transition-state theory on rev-vdW-DF2//r2SCAN+rVV10 gives the reaction PH3(g) → PH2* + H* (dissociative adsorption) at the two atoms of one dimer (bare Si and bare Si) on otherwise H-covered 3C-SiC(001)-2×1 (1.52 nm² cell) (remark: r2SCAN+rVV10 missed its lab check on barriers) a log10 of the rate of crossing the barrier in s⁻¹ (from the gas at 1 Torr, per free site, 1100 °C) of 4.3, a log10 of the rate of crossing the barrier in s⁻¹ (from the gas at 1 Torr, per free site, 1350 °C) of 4.0, a log10 of the rate of crossing the barrier in s⁻¹ (from the gas at 1 Torr, per free site, 1600 °C) of 3.9, a log10 of the rate constant of crossing the barrier in s⁻¹ (from the adsorbed state, 1100 °C) of 11.5, a log10 of the rate constant of crossing the barrier in s⁻¹ (from the adsorbed state, 1350 °C) of 11.6 and a log10 of the rate constant of crossing the barrier in s⁻¹ (from the adsorbed state, 1600 °C) of 11.8.
HSE06 ΔSCF on r2SCAN geometries predicts that the V_O-Hf_Ge associate in α-quartz germanium dioxide (P3_121) (charge +2, atom: O with 1 Ge at 1.74 Å and 1 Hf at 1.97 Å, 1.9 Å from the defect) (remark: such values missed their lab check) has a core-level O 1s binding-energy shift (relative to the perfect crystal) of 0.23 eV.